Computed values

Calculations on NbSe2Br2 [P-1] with r2SCAN+rVV10 yield an enthalpy of formation of -0.90 eV per atom.
With HSE06 hybrid DFT, we obtain for Zn4Ge3Mo3O16 [Pmc21] a calculated minimum direct energy gap of 3.10 eV.
Calculations on KC2N3 [Cmcm] with HSE06+D3 yield an enthalpy of formation of -0.22 eV per atom.
With PBEsol with the coupling to phonons, we obtain for Zr3CdAl [Cmmm] a Sommerfeld constant γ of 13.40 mJ/(mol K²).
Calculations on LaPdBi2 [P4/nmm] with r2SCAN meta-GGA yield a net transport spin polarization along the majority-spin direction of 0.0 %, a min. plasma freq. over all directions of 2.37 eV, a plasma frequency maximized over polarization directions of 4.55 eV, a resistivity × mean free path (ρλ) of 18.2 10⁻¹⁶ Ω m², a ρ0λ along the optimal transport axis of 14.0 10⁻¹⁶ Ω m² and a ρ × λ (worst-case axis) of 45.0 10⁻¹⁶ Ω m².
Calculations on KPbCl3 [R-3] with HSE06 hybrid DFT yield a calculated minimum direct energy gap of 4.66 eV.
Calculations on orthorhombic BaI2 [Pnma] with r2SCAN+rVV10 yield a dn_avg/dP of 32.77 10⁻³ per GPa, a highest photoelastic stress coefficient of 20.86 per TPa, a highest AO figure of merit for longitudinal acoustic waves of 43.6 10⁻¹⁵ s³/kg and a maximum Brillouin figure of merit n⁷p²/(ρv) of 506.3 10⁻⁹ m² s/kg.
Calculations on Tm3W2O3S4Cl3 [P3] with vdW-DF-cx (remark: 4f moments left out) yield a net magnetic moment μ of 0.00 Bohr magnetons per atom.
With r2SCAN meta-GGA, we obtain for Li2PdP [R3m] an enthalpy of formation of -0.70 eV per atom.
With DFT (PBE), we obtain for RbBi2F7 [Cmm2] a density ρ of 5.42 g/cm^3, a decomposition energy ΔEd (compound minus competing phases) of -1 meV per atom and a cohesive energy per atom of 3.92 eV per atom.
Calculations on DyPdGa2 [Cmcm] with r2SCAN meta-GGA yield a mean linear thermal expansion coefficient at 300 K within the full quasi-harmonic approximation (r2SCAN) of 14.1 10⁻⁶/K and a percentage of the positive CTE contribution offset by negative-Grüneisen modes at 300 K (r2SCAN) of 0.0 %.
With HSE06 hybrid DFT, we obtain for orthorhombic perovskite CdSnO3 a volume per atom of 12.1 Å3/atom.